[LDA on r²SCAN+rVV10 geometries] isolated slab with 6 metal-atom layers built from bulk P21/c HfO₂ in the (100) orientation, lateral cell dimensions optimized, as-cut areas used, no adsorbates (remark: not checked against measurements): surface energy (mean of both faces) = 2.0 J/m², energy relative to the bulk monoclinic (P21/c) phase = 574.7 meV per cation, magnitude of the difference between its faces' vacuum levels = 0.00 eV
[PBEsol ΔSCF on r²SCAN+rVV10 geometries] bare Mo(110) surface, Cl atom (in Cl3Si; bonded to Si, and to Mo of the surface) of the adsorbed product of the step SiCl4 → SiCl3* + Cl*, adsorption density 0.89 nm⁻² (remark: not checked against measurements; the product may have lower forms): core-level Cl 2p3/2 binding-energy shift (relative to Cl bonded to Si in gaseous SiCl4, after adding the adsorbate-free surface's work function) = -2.61 eV
[r²SCAN+rVV10//rev-vdW-DF2] atomic Co adsorbed on Co/Si-terminated CoSi₂(110), lateral cell area: 1.21 nm² (remark: not checked against measurements; the surface itself rearranges; lies above a mixture of thinner and denser layers in rev-vdW-DF2; may include the slab's own magnetism; may be far too high, as forms that rebuild the surface were set aside): mean formation energy per adsorbate (19.8 per nm², against Co(s)) = 0.21 eV
[r²SCAN ΔSCF on r²SCAN+rVV10 geometries] bare Ru(0001), O atom (in C4O4W; bonded to C; one of 2 alike) of the adsorbed product of the step W(CO)5* → W(CO)4* + CO* (earlier: W(CO)6 dissociates at its bond to CO), coverage 0.99 per nm² (remark: its lab check passed, but had no case like this; the product may have lower forms; a charge-transfer final state, so the main line may lie higher): core-level O 1s binding energy (from the Fermi level, calibrated to one measured line) = 532.18 eV